Calculated properties

At the r²SCANh level, LiGaGeSe<sub>4</sub> [I-4] shows a calculated lowest direct bandgap of 3.021 eV.

According to HSE06@PBE, ZnCdSn<sub>2</sub>O<sub>6</sub> [R3] has a calculated lowest direct bandgap of 2.677 eV.

According to PBEsol0, Cd<sub>2</sub>Hg<sub>2</sub>S<sub>3</sub>Se [Pm] (-0.75% biaxial strain in the (010) plane) has a calculated lowest direct bandgap of 1.479 eV.

According to HSE06 hybrid DFT, Tl<sub>4</sub>AsP<sub>3</sub>S<sub>8</sub>Se<sub>8</sub> [C2] (on the lattice of In4AsP3S8Se8) has a calculated lowest direct bandgap of 1.781 eV.

At the PBEsol0 level, Li<sub>2</sub>CuBiS<sub>4</sub> [I-42m] shows a calculated lowest direct bandgap of 1.290 eV.

At the PBE0 level, chalcopyrite copper thiogallate shows a calculated lowest direct bandgap of 2.858 eV. Experimentally, it has a band gap of 2.48 eV (chalcopyrite, polycrystal, 300 K, direct, photoacoustic spectroscopy).

At the LC-ωPBE level, Bi<sub>2</sub>SO<sub>5</sub> [P1] (at 5 GPa) shows a calculated lowest direct bandgap of 9.367 eV.

According to DD-PBE0, In<sub>3</sub>VO<sub>7</sub> [R3m] has a calculated lowest direct bandgap of 5.019 eV.

At the HSE06 hybrid DFT level, Sr<sub>6</sub>N<sub>2</sub>BiP [Fm-3m] shows a calculated lowest direct bandgap of 1.139 eV.

At the SCAN0 level, silicon(IV) selenide [P-3m1] (-1% uniaxial strain along [11-20]) shows a calculated lowest direct bandgap of 2.845 eV.

At the M06-2X level, K5PdAgO2 [P4/mmm] (-1% uniaxial strain along [001]) (remark: doubtful) shows a calculated lowest direct bandgap of 3.322 eV.

At the DD-r²SCANH level, Rb2LiGaF6 [Fm-3m] shows a calculated lowest direct bandgap of 12.30 eV.